Calculated properties

compound	space group	case	functional	bandgap of the input band structure (HSE06 with SOC) [eV]
aluminium antimonide (AlSb)	-	-	r2SCAN's bands fitted to HSE06's (with spin-orbit coupling)	1.55
monoclinic Cd4GeSe6	Cc, no. 9	-	r2SCAN's bands fitted to HSE06's (with spin-orbit coupling)	1.59
rhombohedral LuBiTe3	R3m, no. 160	-	r2SCAN's bands fitted to HSE06's (with spin-orbit coupling)	0.10
hexagonal NaPt2Se3	P6_3mc, no. 186	-	r2SCAN's bands fitted to HSE06's (with spin-orbit coupling)	1.51
orthorhombic tin monotelluride (SnTe)	Pnma, no. 62	temperature: 600, bands: hse06, carriers: electrons, doping: 19	r2SCAN's bands fitted to HSE06's (with spin-orbit coupling)	0.37
orthorhombic BaSrZnP2	Cmc2_1, no. 36	-	r2SCAN's bands fitted to HSE06's (with spin-orbit coupling)	1.28
Mg3CdTe4	P-4m2	-	r2SCAN's bands fitted to HSE06's (with spin-orbit coupling)	2.50
zinc-blende CdTe	F-43m	temperature: 600, bands: hse06, carriers: electrons, doping: 19	r2SCAN's bands fitted to HSE06's (with spin-orbit coupling)	1.28
tetragonal ordered Cd0.8Zn0.2Se	I-4, no. 82	temperature: 900, bands: hse06, carriers: electrons, doping: 19	r2SCAN's bands fitted to HSE06's (with spin-orbit coupling)	1.48
chalcopyrite copper indium ditelluride	-	-	r2SCAN's bands fitted to HSE06's (with spin-orbit coupling)	0.81
AgScS2	R3m	-	r2SCAN's bands fitted to HSE06's (with spin-orbit coupling)	2.04
tetragonal CuIn5Te8	P-42m, no. 111	-	r2SCAN's bands fitted to HSE06's (with spin-orbit coupling)	0.88
Ga2SbP	I-42d	-	r2SCAN's bands fitted to HSE06's (with spin-orbit coupling)	1.53
rhombohedral SrBi2Se4	R-3m, no. 166	-	r2SCAN's bands fitted to HSE06's (with spin-orbit coupling)	0.39
cubic stannic sulfide (SnS2)	Fd-3m, no. 227	-	r2SCAN's bands fitted to HSE06's (with spin-orbit coupling)	2.15
trigonal Pb2Bi2Te4Se	P-3m1, no. 164	-	r2SCAN's bands fitted to HSE06's (with spin-orbit coupling)	0.16
tetragonal Ag2CdSiTe4	I-42m, no. 121	temperature: 900, bands: hse06, carriers: holes, doping: 19	r2SCAN's bands fitted to HSE06's (with spin-orbit coupling)	0.86
monoclinic ordered Cd0.5Zn0.5Te0.25S0.75	C2, no. 5	-	r2SCAN's bands fitted to HSE06's (with spin-orbit coupling)	2.07
Ca2SiSe4	Pnma	-	r2SCAN's bands fitted to HSE06's (with spin-orbit coupling)	3.42
monoclinic HgCd2Se3	Cc, no. 9	-	r2SCAN's bands fitted to HSE06's (with spin-orbit coupling)	0.81
trigonal Y2ScN3	P-3m1, no. 164	-	r2SCAN's bands fitted to HSE06's (with spin-orbit coupling)	0.98
wurtzite-derived Mg2SbN3	Cmc2_1, no. 36	-	r2SCAN's bands fitted to HSE06's (with spin-orbit coupling)	2.73
Li2SnS3	Cc	-	r2SCAN's bands fitted to HSE06's (with spin-orbit coupling)	2.91
monoclinic ordered CuInTe1.5S0.5	C2, no. 5	-	r2SCAN's bands fitted to HSE06's (with spin-orbit coupling)	0.85
tetragonal ordered LiIn0.5Al0.5Te2	I-4, no. 82	-	r2SCAN's bands fitted to HSE06's (with spin-orbit coupling)	2.29
wurtzite cadmium(II) sulfide	P6_3mc, no. 186	-	r2SCAN's bands fitted to HSE06's (with spin-orbit coupling)	2.16
orthorhombic Cd2ZnSe3	Imm2, no. 44	-	r2SCAN's bands fitted to HSE06's (with spin-orbit coupling)	1.60
orthorhombic Cd2ZnTe2S	Cmc2_1, no. 36	-	r2SCAN's bands fitted to HSE06's (with spin-orbit coupling)	1.76
tetragonal TlInSe2	I4/mcm	-	r2SCAN's bands fitted to HSE06's (with spin-orbit coupling)	0.89
CuMg2AlSe4	I-42m	-	r2SCAN's bands fitted to HSE06's (with spin-orbit coupling)	2.73
tetragonal Ag2CdGeTe4	I-4, no. 82	-	r2SCAN's bands fitted to HSE06's (with spin-orbit coupling)	0.61
tetragonal Ag2CdSnTe4	I-4, no. 82	temperature: 600, bands: hse06, carriers: electrons, doping: 19	r2SCAN's bands fitted to HSE06's (with spin-orbit coupling)	0.57